{"formula": "CaCu2GeS4", "sg": "I222", "xc": "DFT-PBEsol", "direction-averaged hole mass m_h (harmonic mean) [m_0]": 0.787, "Voigt–Reuss–Hill shear modulus [GPa]": 15.48, "VRH Young's modulus [GPa]": 43.13, "Hill-averaged Poisson ratio": 0.393, "longitudinal wave speed c_L in a polycrystal [km/s]": 4.792}
{"formula": "Li3 Nb1 Se2 Te2", "sg": "Cmm2, orthorhombic", "xc": "DFT-PBEsol", "direction-averaged hole mass m_h (harmonic mean) [m_0]": 1.123, "Voigt–Reuss–Hill shear modulus [GPa]": 4.32, "VRH Young's modulus [GPa]": 11.19, "Hill-averaged Poisson ratio": 0.296, "longitudinal wave speed c_L in a polycrystal [km/s]": 2.086}
{"formula": "Ag2 Au1 S4 Ti1 Tl1", "sg": "P-42m, tetragonal", "xc": "vdW-DF-cx", "direction-averaged hole mass m_h (harmonic mean) [m_0]": 0.598}
{"formula": "In3 Li1 P2 Se2", "sg": "P-4m2, tetragonal", "xc": "DFT-r2SCAN", "direction-averaged hole mass m_h (harmonic mean) [m_0]": 0.318}
{"formula": "As1 Nb1 Ru1", "sg": "F-43m, cubic", "xc": "DFT-PBEsol", "remark": "doubtful: the gap is so narrow that the bands may be inverted", "direction-averaged hole mass m_h (harmonic mean) [m_0]": 0.610}
{"formula": "Ba2GaVO6", "sg": "Fm-3m", "xc": "DFT-r2SCAN", "remark": "doubtful", "direction-averaged hole mass m_h (harmonic mean) [m_0]": 1.361}
{"formula": "Sr2SiO4", "sg": "I4/mmm", "xc": "DFT-r2SCAN", "direction-averaged hole mass m_h (harmonic mean) [m_0]": 1.201}
{"formula": "Mg2Cd2ZnS5", "sg": "I-4m2", "xc": "DFT-PBEsol", "direction-averaged hole mass m_h (harmonic mean) [m_0]": 0.504, "Voigt–Reuss–Hill shear modulus [GPa]": 19.81, "VRH Young's modulus [GPa]": 53.75, "elastic stiffness constant C11 [GPa]": 96.16, "elastic stiffness constant C12 [GPa]": 36.44}
{"formula": "I1 La3 O4", "sg": "P4/mmm, tetragonal", "xc": "DFT-r2SCAN", "remark": "doubtful", "direction-averaged hole mass m_h (harmonic mean) [m_0]": 2.110}
{"formula": "Al3 As3 In1 Sb1", "sg": "Pm, monoclinic", "xc": "DFT-PBEsol", "direction-averaged hole mass m_h (harmonic mean) [m_0]": 0.198}
{"formula": "Ge1 In1 Te3", "sg": "R-3, rhombohedral", "xc": "r2SCAN+D3(BJ)", "remark": "doubtful", "direction-averaged hole mass m_h (harmonic mean) [m_0]": 0.546}
{"formula": "Cu1 Hg1 Na1 S4 Sn1", "sg": "I-4, tetragonal", "xc": "AM05", "remark": "doubtful: the gap is so narrow that the bands may be inverted", "direction-averaged hole mass m_h (harmonic mean) [m_0]": 0.248}
{"formula": "Hg1 Mg1 O3 Zn1", "sg": "P2/m, monoclinic", "xc": "DFT-PBEsol", "remark": "doubtful", "direction-averaged hole mass m_h (harmonic mean) [m_0]": 1.113}
{"formula": "Ga5SbAs4", "sg": "I-4", "xc": "r2SCAN+SOC", "direction-averaged hole mass m_h (harmonic mean) [m_0]": 0.102}
{"formula": "Ge1 Pb5 Te6", "sg": "C2/m, monoclinic", "xc": "DFT (LDA)", "remark": "doubtful", "direction-averaged hole mass m_h (harmonic mean) [m_0]": 0.086}
{"formula": "As1 Mg2 Sb3 Sr4", "sg": "Cm, monoclinic", "xc": "r2SCAN+rVV10", "direction-averaged hole mass m_h (harmonic mean) [m_0]": 0.700}
{"formula": "Mg4 Te5 Zn1", "sg": "I-4m2, tetragonal", "xc": "SCAN+rVV10", "direction-averaged hole mass m_h (harmonic mean) [m_0]": 0.437}
{"formula": "Sr3AsBr3", "sg": "Pm-3m", "xc": "TASK", "direction-averaged hole mass m_h (harmonic mean) [m_0]": 0.513}
{"formula": "AsTeS2", "sg": "P1", "xc": "rVV10", "remark": "doubtful", "direction-averaged hole mass m_h (harmonic mean) [m_0]": 0.363}
{"formula": "Rb2Mg2PAs", "sg": "P4mm", "xc": "mBEEF", "remark": "doubtful", "direction-averaged hole mass m_h (harmonic mean) [m_0]": 0.764}
{"formula": "Hg1 S3 Se1 Zn3", "sg": "Amm2, orthorhombic", "xc": "DFT-r2SCAN", "direction-averaged hole mass m_h (harmonic mean) [m_0]": 0.319, "max. Γ phonon freq. (computed cell) [cm-1]": 321.5}
{"formula": "Cl3 Cs2 F1 K1 Rb1", "sg": "Pm, monoclinic", "xc": "DFT-r2SCAN", "remark": "doubtful", "direction-averaged hole mass m_h (harmonic mean) [m_0]": 3.528}
{"formula": "K4 Li4 S1 Se3", "sg": "I4mm, tetragonal", "xc": "DFT-PBEsol", "remark": "doubtful", "direction-averaged hole mass m_h (harmonic mean) [m_0]": 0.989}
{"formula": "N2 O1 Sc1 Ta1", "sg": "Ima2, orthorhombic", "xc": "DFT-PBEsol", "direction-averaged hole mass m_h (harmonic mean) [m_0]": 0.379, "Voigt–Reuss–Hill shear modulus [GPa]": 113.0, "VRH Young's modulus [GPa]": 291.6, "Hill-averaged Poisson ratio": 0.290, "longitudinal wave speed c_L in a polycrystal [km/s]": 7.005}